r2SCAN run on Hf₃Rh₃SiGe₂ (P6̄) finished: N(E) within ~0.4 eV of EF = 0.510 states/eV per atom
optB88-vdW run on W₂MoN₃ (Amm2), +1% biaxial strain in the (001) plane ({10-10} of the parent hexagonal lattice) finished: N(E) within ~0.4 eV of EF = 0.546 states/eV per atom
GFN1-xTB (tight binding) run on TaW₃S₇Se (P3m1), neutral V_S (site 2 of 7), simulation box of 36 atoms finished: N(E) within ~0.4 eV of EF = 0.262 states/eV per atom
PBE run on Ti₆GaBSb (P6̄) finished: N(E) within ~0.4 eV of EF = 0.780 states/eV per atom
PBEsol run on α-MoSi2 (I4/mmm), neutral O interstitial, 27-atom cell finished: N(E) within ~0.4 eV of EF = 0.176 states/eV per atom
PBE+D3(BJ) run on ZrSnS2Te2 (P3m1) finished: N(E) within ~0.4 eV of EF = 0.298 states/eV per atom
RPBE run on aluminum (I4/mmm) finished: N(E) within ~0.4 eV of EF = 0.408 states/eV per atom, max. Γ phonon freq. (computed cell) = 309.7 cm-1
LDA run on AgPb (Pm3̄m), neutral V_Pb, simulation box of 32 atoms finished: N(E) within ~0.4 eV of EF = 0.367 states/eV per atom
PBE run on VMo₃N₄ (P3̄m1) finished: N(E) within ~0.4 eV of EF = 0.441 states/eV per atom
optB88-vdW run on CoPt₂Ni (P2/m), neutral V_Pt (site 1 of 2), simulation box of 32 atoms finished: N(E) within ~0.4 eV of EF = 1.384 states/eV per atom, spin polarization near EF = -44.33 %, total magnetic moment per cell = 25.36 Bohr magnetons, maximum spin magnetic moment on a single atom = 1.860 Bohr magnetons
PBEsol run on RuCo₂NiSi₈ (P2/m) finished: N(E) within ~0.4 eV of EF = 0.359 states/eV per atom
SCAN run on IrRhPt₂O₈ (Immm) finished: N(E) within ~0.4 eV of EF = 0.375 states/eV per atom, spin polarization near EF = -2.02 %, maximum spin magnetic moment on a single atom = 0.523 Bohr magnetons
r2SCAN run on (101̄0) tungsten mononitride surface (P6₃mc), 7.6 Å thick finished: N(E) within ~0.4 eV of EF = 0.542 states/eV per atom
PBEsol run on KFe₂As₂ (I4/mmm) finished: N(E) within ~0.4 eV of EF = 0.751 states/eV per atom, spin polarization near EF = -58.13 %, maximum spin magnetic moment on a single atom = 0.905 Bohr magnetons
revPBE run on WMoS₂O₂ (Cmmm) finished: N(E) within ~0.4 eV of EF = 0.558 states/eV per atom
r2SCAN run on Li₃In (I4/mmm) finished: N(E) within ~0.4 eV of EF = 0.349 states/eV per atom
r2SCAN run on Ga₆PN₂As₃ (P31m) finished: N(E) within ~0.4 eV of EF = 0.045 states/eV per atom, alloy formation enthalpy from the P3m1 parent compounds Ga₂PAs and Ga₂NAs = -19.57 meV/atom
PBE+D3(BJ) run on β-AuSe (C2/m), Hg substituting for Au (4-fold site), 1 in 16 finished: N(E) within ~0.4 eV of EF = 0.233 states/eV per atom
PBE+D3(BJ) run on NbMoS₄ (Pmma) (remark: doubtful) finished: N(E) within ~0.4 eV of EF = 0.451 states/eV per atom
WC run on Al₁₂Ag₃Au (Im3̄m) finished: N(E) within ~0.4 eV of EF = 0.399 states/eV per atom
PBE run on Na₂SeO (P4/mmm) (remark: doubtful: the average over energy may be far from the value at the Fermi level itself, and can even change the other way) finished: N(E) within ~0.4 eV of EF = 0.539 states/eV per atom
r2SCAN run on Hf3CoNiSi3 (Cmc21) finished: N(E) within ~0.4 eV of EF = 0.562 states/eV per atom, alloy formation enthalpy from the Cmcm parent compounds Hf₃Co₂Si₃ and Hf₃Ni₂Si₃ = 3.120 meV/atom
MS2 run on HgGeN₂ (P3m1), Li_Hg, dopant: Li, 25% finished: N(E) within ~0.4 eV of EF = 0.235 states/eV per atom
PBE run on BaPbNb₂O₆ (P4/mmm) finished: N(E) within ~0.4 eV of EF = 0.301 states/eV per atom
PBEsol run on MnTe (P-3m1), Li substituting for Mn, 1 in 18 finished: N(E) within ~0.4 eV of EF = 0.432 states/eV per atom, spin polarization near EF = 0.33 %, total magnetic moment per cell = 4.705 Bohr magnetons, maximum spin magnetic moment on a single atom = 3.854 Bohr magnetons
PBE run on ordered Ta₀.₃₇₅Nb₀.₆₂₅N (P3m1), C_N (site 7 of 8), dopant: C, 12.5% finished: N(E) within ~0.4 eV of EF = 0.218 states/eV per atom
revPBE run on NbIrGe (Pnma) finished: N(E) within ~0.4 eV of EF = 0.489 states/eV per atom
PBE+D3(BJ) run on Nb₂O₃Se (P3m1), Ta_Nb (3-fold site), with 25% tantalum and -3% equibiaxial strain parallel to (0001) in the ordered crystal's frame (remark: doubtful) finished: N(E) within ~0.4 eV of EF = 0.768 states/eV per atom
r²SCAN+rVV10 run on Ta₂TiC₃ (C2/m), N_C (next to 6 Ta), biaxial ε∥ = -0.75% in (112̄0) ({110} in cubic indices), 1/12 substitution finished: N(E) within ~0.4 eV of EF = 0.305 states/eV per atom
SCAN run on Mg₂MoN₂Cl (P6̄m2), W_Mo, on 1 of 4 sublattice sites (remark: doubtful) finished: N(E) within ~0.4 eV of EF = 0.380 states/eV per atom
r2SCAN run on CoNiSi₄ (P4/mmm), -2% biaxial strain in the (001) plane finished: N(E) within ~0.4 eV of EF = 0.172 states/eV per atom
PBE+D3(BJ) run on rock-salt InN (Fm-3m) finished: N(E) within ~0.4 eV of EF = 0.037 states/eV per atom